Formula  Symmetry  System  Method  Remark  Result
Bi2InS4  Pbam  (100) surface, outermost layer S, subsurface S and Bi  r²SCAN  -  outer atoms move out from slab middle (S) -0.09 Å
monoclinic WO3  P2_1/c  (010) surface, outermost layer a half layer of O, subsurface a half layer of O and W2O3, from the bulk band edges  r²SCAN  -  ionization energy 8.25 eV
VP2O7  P2_1  (100) surface, outermost layer O, subsurface O, from the bulk band edges  HSE  -  ionization energy 9.45 eV
monoclinic HfO2  -  tungsten interstitial migration, q = +2  RPA+ on HSE06's orbitals  The program warned of excitonic_instability at the lowest form or on the highest hop, so an electronic state may not be the lowest; At the highest saddle the closed shell isn't the lowest electronic state; If the spin changes on the way, to 2 unpaired electrons, the barrier in r2SCAN could be as low as 2.65 eV; If the spin changes on the way, to 2 unpaired electrons, the barrier in HSE06 could be as low as 2.78 eV; this method missed its lab check  migration barrier (along [1 0 1]) 3.37 eV
CePtCd  P-62m  (0001) surface, outermost layer Pt2Cd3, subsurface Ce3Pt  r²SCAN  -  work function 3.88 eV
Ba3SnP3  P2_1/c  (010) surface, outermost layer Ba, subsurface P  r²SCAN+rVV10  -  tensile surface stress averaged over directions 0.4 N/m
cubic Zn2Ti3O8  -  H_i center, in the growth that favours it most  r²SCAN with HSE06 band edges  further charges may be stable  formation energy with Fermi level in mid gap -0.37 eV
SrHg2O2Cl2  P2_1/c  Li_Hg center, site 4e at 0.4 0.67 0.37  r²SCAN with HSE06 band edges  -  transition level above valence band (0/-1) 1.30 eV; transition level below conduction band (0/-1) 1.78 eV
9R-BaRuO3  R-3m  (10-11) surface, ending in Ba over O, from the bulk band edges  HSE  -  ionization energy 4.32 eV
HfGe2F8  C2/m  (100) surface, ending in Ge over 3 F, from the bulk band edges  r²SCAN+rVV10  -  ionization energy 7.62 eV
ZnTe  F-43m  Al_Zn-Cl_Te complex  HSE  Al_Zn–Cl_Te can rearrange into a lower defect  metastable transition level above valence band (+2/+1) 1.72 eV; metastable transition level below conduction band (+2/+1) 0.52 eV
anglesite (PbSO4)  Pnma  (210) surface, outermost layer O, subsurface O and PbSO2  r²SCAN  -  outer atoms move out from slab middle (O) 0.26 Å